Calculated properties

With r²SCAN, we obtain for Rb2TeF4Br2 in No. 139 a formation energy from the elements of -2.2 eV/atom.

With Stillinger-Weber (force field), we obtain for Hg2Zn3SeTe4 in No. 160 (remark: without LO-TO splitting) a maximum zone-center phonon frequency (no LO-TO splitting) of 275 cm⁻¹.

Calculations on AlB2 (aluminum diboride) in No. 191 (+1% strain along [0001], no Poisson relaxation) with PBEsol yield a lowest zone-center optical phonon frequency (negative if imaginary) of 290.1 cm⁻¹.

Calculations on InAlP2 in No. 25 with r²SCAN yield a lowest zone-center optical phonon frequency (negative if imaginary) of 55.55 cm⁻¹, a directionally averaged lattice thermal conductivity κL at room temperature of 27.77 W/m·K and an average lattice thermal conductivity of the isotopically pure crystal at room temperature of 27.84 W/m·K.

With HSE06, we obtain for CaPdAu4 in No. 216 a cell volume per atom of 20 Å³/atom.

With MACE-MPA-0 (machine-learned potential), we obtain for IrAlS in No. 31 an arithmetic mean of the Voigt and Reuss shear moduli of 46.53 GPa, a Hill-averaged Young's modulus of 122.8 GPa, a VRH Poisson's ratio of 0.320, a longitudinal sound velocity vl (polycrystalline) of 4.568 km s⁻¹, a transverse elastic wave velocity in the polycrystal of 2.353 km s⁻¹ and a Debye characteristic temperature from elastic data of 307.8 K.

Calculations on TiZrTaSe6 in No. 156 with optB88-vdW yield a density of states within about 0.2 eV of the Fermi energy of 0.384 states/eV per atom.

Calculations on Sr3SSe2 in No. 164 with r²SCAN yield a Debye characteristic temperature from elastic data of 291.1 K.

Calculations on Zr6PdIn in Pm-3 with LDA yield a formation energy from the elements of -0.3 eV/atom.

Calculations on Ba3Mg2Zn in No. 123 with HSE06 yield a formation energy from the elements of -0.1 eV/atom.

With r²SCAN, we obtain for Ta2S5 in No. 15 a formation energy from the elements of -0.9 eV/atom.

With MACE-MPA-0 (machine-learned potential), we obtain for Al4NP2Sb in No. 115 (under biaxial strain of +0.8% in the (110) plane) a cell volume per atom of 19 Å³/atom.

With PET-OMAD-S (machine-learned potential), we obtain for BaCaAg2P2 in No. 164 a lowest zone-center optical phonon frequency (negative if imaginary) of 64.05 cm⁻¹.

With MS2, we obtain for Zr2Pb2CGe3 in Pmm2 a density of states within about 0.2 eV of the Fermi energy of 0.557 states/eV per atom.

With PET-OMAD-S (machine-learned potential), we obtain for TaW2MoP4 in P3m1 a bulk modulus B0 of 224 GPa.

Calculations on Sc2InAlN4 in No. 12 (uniaxially strained by -0.8% along [100]) with r²SCAN yield a d_max from Sc to its first coordination shell of 2.327 Å and a mean transverse normal strain of 0.152 %.